Compound	Symmetry	Case	Method	Remark	Substitution energy [eV]
MgHfZrZn	P4mm	W substituting for Hf, 1 in 8	BLYP	doubtful: it includes the strain energy of another functional's geometry	0.90
tetragonal SrPdAgGe2	No. 119	gallium substitutional on germanium, site fraction 1/10	PET-OMAD-S (machine-learned potential)	-	0.07
rhombohedral aluminum carbide	-	lithium substitutional on aluminum (site 2 of 2), site fraction 1/16	SCAN	doubtful: it includes the strain energy of another functional's geometry	2.13
cubic Fe3Ir	No. 225	aluminum substitutional on iron (next to 8 Fe), site fraction 1/24	PET-OMat-S (machine-learned potential)	-	-0.60
orthorhombic lead zirconate (PbZrO3)	No. 74	copper substitutional on lead, site fraction 1/8	r2SCAN	-	3.56
cadmium telluride (CdTe)	-	rhenium substitutional on cadmium, site fraction 1/16	PET-OMat-S+D3(BJ) (machine-learned potential)	-	4.20
trigonal HfZrCTe	No. 164	titanium substitutional on hafnium, site fraction 1/8	HSE06	-	0.41
hexagonal Ti5Ge3	No. 193	tantalum substitutional on germanium, site fraction 1/12	MACE-MPA-0 (machine-learned potential)	-	2.67
tetragonal TiCu3Zn4	No. 123	silver substitutional on copper (site 2 of 3), site fraction 1/12	SevenNet-l3i5 (machine-learned potential)	doubtful: it relaxed to a cell whose proportions differ from the given one's by over 8%	0.24
Cr3Si-type Nb3Si	-	germanium substitutional on silicon, site fraction 1/8	HSE06	-	0.20
delta-Sb2Te	-	selenium substitutional on tellurium (6-fold site), site fraction 1/12	r2SCAN+rVV10	doubtful: it includes the strain energy of another functional's geometry	-0.22
D0c Pt3Al	-	lead substitutional on aluminum, site fraction 1/8	rMS-RPBEl	doubtful: it includes the strain energy of another functional's geometry	2.90